First-principles data

When the (10-10) surface of Rb2CdSnCl6 (R-3) (6.6 Å film) is calculated with HSE, the electron affinity is 2.7 eV. We ran HSEsol on the (010) surface of monoclinic ordered AlAs0.6Sb0.4 (Cm, No. 8) (film thickness 6.2 Å) and found that its electron affinity is 4.9 eV.